Simulation summary

At the DFT (r2SCAN) level, GeSnSTe (P2/m) shows a mean distance d_avg of the 6 nearest atoms from the Ge site of 2.952 Å. According to DFT (PBEsol), monoclinic Ge₃SnSSe₃ (Cm, monoclinic) has a mean distance d_avg of the 6 nearest atoms from the Ge site of 2.797 Å.